Relaxed structures from a DFT study of N on Te's site at the Cd core of the 30° Shockley partial in CdTe (F-43m)

They can include metastable forms and reference structures, such as a clean host or a free molecule. Learned potentials proposed many of the starting structures, and made any amorphous part.

The defect in the perfect supercell (Cd288NTe287, charge +1), relaxed in r2SCAN:
576
Lattice="24.0947 -22.7167 0 24.0947 22.7167 0 0 0 18.5481" pbc="T T T"
Te 26.774 -16.096 -0.001
Cd 21.418 -15.154 -0.002
Cd 29.452 -15.144 -0.001
Te 13.391 -12.318 0.001
Te 21.423 -12.311 0.001
Te 29.463 -12.303 -0.001
Cd 16.067 -11.366 0.001
Cd 24.101 -11.36 0.001
Te 16.068 -8.523 0.002
Te 24.104 -8.518 0.002
Cd 10.708 -7.581 0.001
Cd 18.746 -7.572 0.003
Cd 26.785 -7.573 0.002
Te 10.706 -4.739 0.001
Te 18.747 -4.73 0.003
Te 26.796 -4.732 0.004
Cd 5.336 -3.795 0
Cd 13.384 -3.789 0.002
Cd 21.428 -3.782 0.003
Cd 29.483 -3.795 0.003
Te 5.347 -0.953 -0.002
Te 29.466 -0.952 0.001
Te 13.385 -0.946 0.001
Te 21.42 -0.94 0.003
Cd 8.024 -0.002 0
Cd 16.062 0.006 0.002
Cd 24.102 0 0.004
Te 8.031 2.839 -0.001
Te 16.061 2.849 0.001
Te 24.096 2.842 0.003
Te 32.137 2.822 0
Cd 10.706 3.796 -0.001
Cd 18.736 3.806 0.002
Cd 26.778 3.781 0.002
Cd 34.822 3.75 0.001
Te 10.712 6.638 -0.001
Te 18.731 6.648 -0.001
Te 26.773 6.623 0.002
Te 34.813 6.597 0.001
Cd 21.412 7.585 0
Cd 29.453 7.562 0.003
Cd 37.486 7.555 0
Te 29.449 10.404 0.001
Cd 32.129 11.343 0.002
Cd 24.086 11.362 0.001
Te 32.126 14.186 0.001
Cd 18.683 15.183 0.002
Te 38.783 -4.708 2.163
Cd 33.577 -3.812 2.249
Cd 36.2 -0.101 2.249
Cd 22.754 -18.937 2.317
Te 22.761 -16.094 2.318
Te 30.788 -16.095 2.318
Cd 17.405 -15.159 2.316
Cd 25.438 -15.145 2.318
Te 17.407 -12.315 2.318
Te 25.443 -12.303 2.319
Te 33.469 -12.303 2.319
Cd 20.084 -11.362 2.319
Cd 28.123 -11.355 2.317
Cd 36.141 -11.332 2.316
Te 12.049 -8.528 2.32
Te 20.086 -8.519 2.32
Te 28.131 -8.515 2.318
Te 36.153 -8.502 2.3
Cd 14.726 -7.577 2.321
Cd 22.765 -7.57 2.321
Cd 30.812 -7.567 2.313
Cd 38.841 -7.536 2.282
Te 6.682 -4.742 2.318
Te 14.727 -4.734 2.321
Te 22.77 -4.728 2.322
Te 30.865 -4.729 2.301
Cd 9.36 -3.794 2.319
Cd 17.406 -3.784 2.322
Cd 25.454 -3.788 2.323
Cd 41.468 -3.825 2.281
Te 1.321 -0.954 2.312
Te 9.366 -0.951 2.318
Te 33.494 -0.969 2.303
Te 41.486 -0.966 2.298
Te 17.402 -0.941 2.321
Te 25.444 -0.946 2.322
Cd 4 -0.01 2.316
Cd 12.042 0.001 2.319
Cd 20.081 0.009 2.323
Cd 28.128 -0.008 2.32
Cd 44.15 -0.014 2.313
Te 4.01 2.831 2.316
Te 12.045 2.844 2.317
Te 28.117 2.834 2.322
Te 36.166 2.763 2.299
Te 44.174 2.831 2.316
Te 20.075 2.852 2.321
Cd 6.687 3.781 2.318
Cd 14.72 3.802 2.317
Cd 22.757 3.791 2.322
Cd 30.8 3.769 2.319
Cd 38.824 3.756 2.31
Te 14.72 6.644 2.314
Te 22.751 6.633 2.32
Te 30.794 6.612 2.321
Te 38.825 6.602 2.316
Cd 33.475 7.549 2.321
Cd 9.369 7.576 2.319
Cd 17.386 7.626 2.306
Cd 25.432 7.571 2.321
Te 25.427 10.412 2.32
Te 33.469 10.393 2.321
Te 17.368 10.47 2.281
Cd 36.145 11.346 2.32
Cd 20.057 11.378 2.31
Cd 28.107 11.352 2.321
Te 20.052 14.216 2.301
Te 28.102 14.193 2.317
Cd 30.782 15.132 2.32
Cd 22.729 15.154 2.309
Te 22.691 17.993 2.278
Cd 25.377 18.92 2.303
Te 24.094 -19.88 4.636
Cd 26.77 -18.935 4.636
Te 18.747 -16.094 4.637
Te 26.773 -16.094 4.638
Cd 21.423 -15.145 4.636
Cd 29.45 -15.147 4.638
Te 13.392 -12.32 4.637
Te 21.426 -12.303 4.638
Te 29.453 -12.307 4.639
Cd 16.068 -11.366 4.637
Cd 24.104 -11.355 4.637
Cd 32.13 -11.359 4.637
Te 16.069 -8.523 4.638
Te 24.109 -8.514 4.638
Te 32.138 -8.521 4.636
Cd 10.706 -7.583 4.639
Cd 18.747 -7.571 4.64
Cd 26.79 -7.57 4.637
Cd 34.821 -7.582 4.622
Te 10.702 -4.74 4.639
Te 18.751 -4.728 4.64
Te 26.813 -4.729 4.634
Te 34.832 -4.742 4.624
Te 42.808 -4.726 4.623
Cd 5.327 -3.798 4.632
Cd 13.381 -3.79 4.639
Cd 21.432 -3.78 4.644
Cd 29.506 -3.799 4.619
Cd 37.52 -3.817 4.556
Te 5.343 -0.956 4.634
Te 29.474 -0.956 4.635
Te 37.5 -0.972 4.623
Te 13.383 -0.947 4.637
Te 21.422 -0.937 4.642
Te 45.504 -0.948 4.631
Cd 8.021 -0.008 4.636
Cd 16.06 0.007 4.638
Cd 24.105 0.001 4.642
Cd 32.16 -0.027 4.626
Cd 40.174 -0.019 4.62
Te 8.027 2.833 4.636
Te 16.058 2.85 4.636
Te 24.097 2.843 4.641
Te 32.145 2.817 4.633
Te 40.166 2.827 4.633
Cd 34.835 3.734 4.617
Cd 10.703 3.784 4.637
Cd 18.732 3.812 4.635
Cd 26.78 3.781 4.643
Cd 42.839 3.779 4.634
Te 10.706 6.624 4.637
Te 26.772 6.623 4.641
Te 34.818 6.584 4.632
Te 18.722 6.655 4.626
Cd 13.38 7.581 4.636
Cd 21.407 7.585 4.636
Cd 29.454 7.56 4.64
Cd 37.488 7.552 4.635
Te 13.38 10.419 4.634
Te 21.399 10.426 4.63
Te 29.448 10.403 4.64
Cd 32.13 11.339 4.642
Cd 16.053 11.381 4.628
Cd 24.079 11.365 4.633
Te 16.045 14.22 4.624
Te 24.074 14.206 4.629
Te 32.124 14.183 4.639
Cd 26.755 15.142 4.634
Cd 18.724 15.153 4.63
Te 26.739 17.983 4.623
Cd 21.393 18.927 4.626
Cd 24.085 22.712 4.634
Cd 22.756 -18.933 6.955
Te 22.76 -16.091 6.956
Te 30.787 -16.096 6.957
Cd 17.408 -15.15 6.956
Cd 25.437 -15.145 6.957
Te 17.41 -12.307 6.957
Te 25.439 -12.304 6.957
Te 33.465 -12.306 6.957
Cd 20.088 -11.357 6.957
Cd 28.117 -11.358 6.958
Te 12.05 -8.531 6.956
Te 20.091 -8.515 6.958
Te 28.124 -8.518 6.958
Te 36.142 -8.518 6.957
Cd 14.726 -7.578 6.957
Cd 22.77 -7.566 6.958
Cd 30.806 -7.577 6.958
Cd 38.816 -7.557 6.956
Te 6.671 -4.741 6.955
Te 14.726 -4.735 6.957
Te 22.784 -4.724 6.958
Te 30.82 -4.737 6.958
Te 38.8 -4.719 6.956
Cd 9.352 -3.796 6.956
Cd 17.405 -3.783 6.958
Cd 25.473 -3.789 6.959
Cd 33.507 -3.804 6.956
Cd 41.48 -3.792 6.955
Te 1.329 -0.951 6.954
Te 9.362 -0.955 6.956
Te 33.488 -0.963 6.956
Te 17.401 -0.939 6.957
Te 25.451 -0.947 6.958
Te 41.497 -0.95 6.954
Cd 4.007 -0.007 6.955
Cd 12.039 -0.004 6.957
Cd 20.078 0.017 6.958
Cd 28.136 -0.014 6.958
Cd 36.172 -0.037 6.955
Cd 44.172 -0.007 6.954
Te 4.013 2.834 6.956
Te 12.042 2.837 6.957
Te 28.126 2.829 6.957
Te 36.16 2.809 6.956
Te 44.176 2.836 6.955
Te 20.069 2.86 6.957
Cd 6.69 3.781 6.956
Cd 14.717 3.793 6.957
Cd 22.753 3.794 6.957
Cd 30.81 3.764 6.957
Cd 38.832 3.768 6.955
Te 14.717 6.633 6.957
Te 22.745 6.636 6.956
Te 30.798 6.607 6.956
Te 38.828 6.612 6.956
Cd 33.484 7.533 6.956
Cd 9.368 7.572 6.957
Cd 17.392 7.592 6.957
Cd 25.427 7.576 6.956
Te 17.384 10.433 6.956
Te 25.419 10.417 6.955
Te 33.473 10.381 6.956
Cd 36.146 11.342 6.956
Cd 12.048 11.362 6.957
Cd 20.064 11.369 6.955
Cd 28.101 11.354 6.956
Te 20.061 14.208 6.953
Te 28.096 14.196 6.954
Cd 22.739 15.149 6.954
Cd 30.778 15.134 6.956
Te 22.731 17.988 6.954
Cd 25.412 18.924 6.954
Te 24.094 -19.88 9.274
Cd 26.771 -18.935 9.275
Te 18.747 -16.094 9.275
Te 26.773 -16.094 9.276
Cd 21.424 -15.145 9.276
Cd 29.45 -15.147 9.277
Te 13.392 -12.32 9.275
Te 21.426 -12.303 9.277
Te 29.453 -12.307 9.277
Cd 16.069 -11.366 9.277
Cd 24.105 -11.355 9.278
Cd 32.13 -11.358 9.278
Te 16.069 -8.523 9.276
Te 24.109 -8.514 9.278
Te 32.138 -8.52 9.279
Cd 10.706 -7.582 9.274
Cd 18.747 -7.571 9.276
Cd 26.79 -7.57 9.28
Cd 34.822 -7.582 9.292
Te 10.702 -4.74 9.273
Te 18.751 -4.728 9.275
Te 26.814 -4.729 9.283
Te 34.831 -4.742 9.288
Te 42.809 -4.726 9.285
Cd 5.328 -3.797 9.278
Cd 13.381 -3.79 9.275
Cd 21.432 -3.78 9.273
Cd 29.507 -3.799 9.298
Te 5.343 -0.956 9.276
Te 29.474 -0.956 9.281
Te 37.5 -0.97 9.287
Te 13.383 -0.947 9.276
Te 21.422 -0.937 9.274
Te 45.505 -0.948 9.276
Cd 8.021 -0.008 9.276
Cd 16.06 0.007 9.276
Cd 24.105 0.001 9.275
Cd 32.16 -0.026 9.287
Cd 40.175 -0.018 9.29
Te 8.027 2.833 9.276
Te 16.058 2.85 9.277
Te 24.097 2.843 9.273
Te 32.145 2.818 9.279
Te 40.166 2.827 9.276
Cd 34.835 3.733 9.295
Cd 10.703 3.784 9.276
Cd 18.732 3.811 9.28
Cd 26.78 3.781 9.272
Cd 42.839 3.78 9.276
Te 10.706 6.624 9.276
Te 26.772 6.623 9.271
Te 34.819 6.584 9.28
Te 18.723 6.655 9.287
Cd 13.38 7.581 9.278
Cd 21.407 7.585 9.277
Cd 29.454 7.56 9.272
Cd 37.488 7.552 9.277
Te 13.38 10.42 9.28
Te 21.399 10.426 9.28
Te 29.448 10.403 9.271
Cd 32.129 11.34 9.271
Cd 16.053 11.381 9.284
Cd 24.079 11.365 9.277
Te 16.045 14.22 9.286
Te 24.074 14.206 9.279
Te 32.124 14.183 9.272
Cd 26.755 15.142 9.275
Cd 18.724 15.153 9.278
Te 26.739 17.983 9.285
Cd 21.393 18.927 9.282
Cd 24.085 22.712 9.275
Cd 37.518 -3.815 9.354
Cd 22.754 -18.936 11.594
Te 22.761 -16.094 11.595
Te 30.788 -16.094 11.596
Cd 17.405 -15.159 11.597
Cd 25.438 -15.145 11.596
Te 17.407 -12.315 11.595
Te 25.444 -12.303 11.596
Te 33.469 -12.302 11.596
Cd 20.084 -11.362 11.596
Cd 28.123 -11.355 11.598
Cd 36.141 -11.331 11.598
Te 12.049 -8.528 11.592
Te 20.087 -8.519 11.595
Te 28.131 -8.514 11.598
Te 36.154 -8.501 11.614
Cd 14.727 -7.576 11.594
Cd 22.765 -7.569 11.595
Cd 30.813 -7.567 11.603
Cd 38.843 -7.535 11.629
Te 6.682 -4.742 11.592
Te 14.727 -4.734 11.593
Te 22.771 -4.727 11.594
Te 30.866 -4.728 11.615
Cd 9.36 -3.793 11.593
Cd 17.406 -3.784 11.593
Cd 25.454 -3.788 11.594
Cd 41.469 -3.825 11.627
Te 1.322 -0.954 11.597
Te 9.366 -0.951 11.594
Te 33.494 -0.968 11.61
Te 41.487 -0.965 11.61
Te 17.403 -0.941 11.594
Te 25.445 -0.946 11.594
Cd 4 -0.01 11.595
Cd 12.042 0.002 11.595
Cd 20.081 0.01 11.593
Cd 28.128 -0.008 11.596
Cd 44.151 -0.013 11.595
Te 4.01 2.832 11.595
Te 12.045 2.844 11.596
Te 28.118 2.835 11.592
Te 36.166 2.762 11.613
Te 44.175 2.832 11.593
Te 20.075 2.853 11.594
Cd 6.687 3.782 11.595
Cd 14.72 3.802 11.597
Cd 22.757 3.792 11.593
Cd 30.801 3.769 11.594
Cd 38.824 3.756 11.601
Te 14.72 6.644 11.6
Te 22.751 6.633 11.593
Te 30.794 6.613 11.591
Te 38.825 6.602 11.596
Cd 33.476 7.549 11.591
Cd 9.369 7.576 11.595
Cd 17.386 7.626 11.608
Cd 25.432 7.571 11.592
Te 25.427 10.412 11.59
Te 33.469 10.393 11.591
Te 17.368 10.469 11.631
Cd 36.145 11.346 11.593
Cd 20.057 11.378 11.601
Cd 28.107 11.352 11.591
Te 20.052 14.216 11.606
Te 28.102 14.193 11.591
Cd 30.782 15.133 11.592
Cd 22.73 15.154 11.6
Te 22.692 17.993 11.629
Cd 25.379 18.921 11.606
Te 38.783 -4.707 11.745
Cd 33.578 -3.81 11.664
Cd 36.201 -0.102 11.662
Te 24.087 -19.888 13.913
Cd 26.763 -18.938 13.914
Te 18.744 -16.11 13.914
Te 26.775 -16.096 13.914
Cd 21.419 -15.154 13.915
Cd 29.452 -15.143 13.916
Te 13.391 -12.318 13.911
Te 21.423 -12.311 13.914
Te 29.463 -12.303 13.916
Cd 16.067 -11.366 13.913
Cd 24.101 -11.36 13.915
Cd 32.142 -11.349 13.92
Te 16.068 -8.523 13.912
Te 24.104 -8.518 13.914
Te 32.154 -8.51 13.919
Cd 10.708 -7.581 13.911
Cd 18.746 -7.572 13.913
Cd 26.785 -7.572 13.915
Te 10.706 -4.739 13.911
Te 18.748 -4.73 13.912
Te 26.797 -4.731 13.913
Cd 5.336 -3.795 13.911
Cd 13.384 -3.789 13.912
Cd 21.428 -3.782 13.913
Cd 29.483 -3.795 13.913
Te 5.347 -0.953 13.912
Te 29.466 -0.952 13.914
Te 45.485 -0.96 13.915
Te 13.385 -0.946 13.912
Te 21.421 -0.939 13.912
Cd 8.024 -0.002 13.913
Cd 16.062 0.007 13.913
Cd 24.102 0 13.912
Cd 32.154 -0.023 13.93
Cd 48.161 -0.014 13.915
Te 8.031 2.839 13.913
Te 16.061 2.849 13.913
Te 24.097 2.842 13.912
Te 32.137 2.822 13.913
Te 40.161 2.806 13.916
Cd 10.706 3.796 13.914
Cd 18.736 3.806 13.913
Cd 26.778 3.781 13.912
Cd 34.822 3.751 13.911
Cd 42.832 3.762 13.917
Te 10.712 6.638 13.915
Te 18.731 6.648 13.914
Te 26.773 6.623 13.91
Te 34.813 6.597 13.911
Cd 13.384 7.605 13.917
Cd 21.412 7.585 13.913
Cd 29.454 7.562 13.91
Cd 37.486 7.555 13.912
Te 13.386 10.445 13.918
Te 21.407 10.424 13.913
Te 29.449 10.404 13.91
Cd 32.129 11.343 13.911
Cd 24.086 11.362 13.91
Te 24.08 14.201 13.912
Te 32.126 14.186 13.91
Cd 26.759 15.14 13.912
Cd 18.683 15.183 13.905
Te 26.75 17.98 13.912
Cd 34.827 -7.541 13.955
Te 34.975 -4.714 13.966
Te 42.697 -4.706 14.021
Te 37.52 -1.115 13.964
Cd 40.137 -0.041 13.951
Cd 16.032 11.481 13.952
Te 15.992 14.321 14.021
Cd 21.293 18.915 13.95
Cd 37.792 -4.009 14.435
Cd 22.723 -18.966 16.23
Te 22.749 -16.118 16.23
Te 30.806 -16.077 16.231
Cd 17.406 -15.157 16.23
Cd 25.425 -15.158 16.231
Te 17.407 -12.313 16.231
Te 25.436 -12.315 16.232
Te 33.514 -12.259 16.232
Cd 20.084 -11.362 16.232
Cd 28.115 -11.362 16.232
Cd 36.187 -11.24 16.231
Te 12.049 -8.528 16.23
Te 20.086 -8.519 16.232
Te 28.122 -8.522 16.232
Te 36.272 -8.4 16.231
Cd 14.726 -7.577 16.231
Cd 22.765 -7.57 16.232
Cd 30.803 -7.574 16.232
Cd 38.813 -6.92 16.229
Te 6.683 -4.74 16.229
Te 14.727 -4.734 16.231
Te 22.77 -4.728 16.232
Te 30.823 -4.735 16.232
N 38.816 -4.731 16.226
Cd 40.878 -4.003 16.227
Cd 9.361 -3.793 16.23
Cd 17.405 -3.784 16.232
Cd 25.454 -3.788 16.232
Cd 33.521 -3.834 16.231
Te 41.432 -1.111 16.228
Te 1.327 -0.952 16.229
Te 9.367 -0.951 16.23
Te 33.499 -0.974 16.231
Te 17.403 -0.941 16.231
Te 25.441 -0.946 16.232
Cd 44.081 -0.088 16.228
Cd 4.005 -0.003 16.229
Cd 12.043 0.002 16.231
Cd 20.081 0.01 16.232
Cd 28.124 -0.009 16.232
Cd 36.202 -0.046 16.231
Te 4.019 2.839 16.23
Te 12.046 2.844 16.231
Te 28.117 2.834 16.231
Te 36.156 2.801 16.23
Te 44.149 2.774 16.229
Te 20.075 2.852 16.231
Cd 6.695 3.798 16.23
Cd 14.721 3.801 16.231
Cd 22.757 3.79 16.232
Cd 30.8 3.772 16.231
Cd 38.825 3.763 16.229
Te 14.722 6.642 16.231
Te 22.753 6.631 16.23
Te 30.792 6.615 16.23
Te 38.825 6.609 16.23
Cd 33.475 7.548 16.23
Cd 9.386 7.615 16.231
Cd 17.392 7.611 16.231
Cd 25.433 7.572 16.23
Te 25.428 10.413 16.229
Te 33.469 10.393 16.23
Te 17.388 10.451 16.23
Cd 36.145 11.346 16.231
Cd 20.067 11.391 16.23
Cd 28.108 11.352 16.23
Te 20.046 14.222 16.227
Te 28.105 14.193 16.229
Cd 22.722 15.142 16.228
Cd 30.784 15.134 16.23
Te 22.718 17.982 16.228
Cd 25.397 18.924 16.229
Cd 37.793 -4.011 18.02
Te 42.695 -4.706 18.434
Te 15.991 14.323 18.437
Te 24.086 -19.889 18.545
Cd 26.763 -18.938 18.546
Te 18.744 -16.11 18.546
Cd 32.142 -11.349 18.543
Te 32.154 -8.511 18.545
Cd 34.827 -7.541 18.508
Te 34.975 -4.714 18.494
Te 37.52 -1.116 18.495
Te 45.484 -0.961 18.541
Cd 32.154 -0.024 18.533
Cd 40.136 -0.04 18.506
Cd 48.161 -0.015 18.542
Te 40.16 2.806 18.542
Cd 42.832 3.761 18.541
Cd 13.384 7.606 18.545
Te 13.386 10.445 18.543
Te 21.407 10.424 18.545
Cd 16.032 11.483 18.509
Te 24.08 14.201 18.544
Cd 26.758 15.14 18.546
Te 26.75 17.98 18.545
Cd 21.291 18.914 18.505
